At the hybrid DFT (HSE06) level, Ca3LiMg5P5S (space group P3m1) shows a total magnetic moment per atom of 0.0 μB/atom.
According to a fit to the RPA's screening (on r2SCAN's bands), K2O6SbTa (space group R3) has a reciprocal screening length of 1.35 Å⁻¹.
According to r2SCAN+rVV10, Li3Ti4PdPt3In3Sn (space group Cm) has a volume of 16 Å³ per atom.
At the DFT (r2SCAN) level, Be2S4Si (space group I-42m) shows a volume of 17 Å³ per atom.